Calculated properties

compound, system, theory, remark, result
the reaction Mo((CH3)3CN)2(N(CH3)2)2* → Mo((CH3)3CN)(N(CH3)2)2* + (CH3)3CN* on Mo(110) precovered with 9.1 CO per nm², 1.75 nm² cell, harmonic transition-state theory on rev-vdW-DF2, "this method missed its lab check on clean surfaces' barriers; the barrier may be far too high, as the path may not begin at the reactant's lowest pose; the layer rearranges into a higher form than its reference, and a lower one may exist; only an estimate, as no saddle converged; may be too fast, as any rise to the separated fragments isn't counted", lg(k_fwd/s⁻¹) at 200 °C -25.5; lg(k_fwd/s⁻¹) at 300 °C -19.4; lg(k_fwd/s⁻¹) at 400 °C -15.2; decadic logarithm of the reactive sticking coefficient at 300 °C in the absence of blocking by the layer -31.0
the gas-phase ligand exchange SiHCl3 + Si(CH3)3(N(CH3)2) → SiCl3N(CH3)2 + SiH(CH3)3, -, transition-state theory with Eckart tunneling on r²SCAN-D4//ωB97X-D3(BJ), not checked against measurements, decadic logarithm of the reaction rate constant in cm³ per molecule per second at 100 °C in the high-pressure limit -30.5; decadic logarithm of the reaction rate constant in cm³ per molecule per second at 200 °C in the high-pressure limit -27.6; decadic logarithm of the reaction rate constant in cm³ per molecule per second at 300 °C in the high-pressure limit -25.7; decadic logarithm of the reaction rate constant in cm³ per molecule per second at 400 °C in the high-pressure limit -24.3
"Si₀.₅Ge₀.₅(100) surface with OH on the dimer Si and H on the dimer Ge, in a zigzag pattern along each row", "band of the O-H stretch of OH bonded to Si (3 modes per cell) at the reacting site before the step O-H* + MoO2Cl2 → O-MoO2Cl* + HCl, slab model with a cell area of 1.2 nm²", r²SCAN+rVV10, one random arrangement of the alloy, intensity-weighted average harmonic wavenumber 3800 cm⁻¹; anharmonicity-corrected wavenumber (Morse model) 3611 cm⁻¹; harmonic wavenumber ν̃ of the deuterated analogue (D instead of H) 2767 cm⁻¹
clean (101)-oriented anatase-type TiO₂ surface, "N atom (bonded to 3 H, and to Ti of the surface) of intact adsorbed NH3, θ = 0.86 nm⁻²", r²SCAN ΔSCF on r²SCAN+rVV10 geometries, -, "E_B(N 1s) (adsorbate-free surface E_vac = 0, calibrated to one experimental line) 405.88 eV"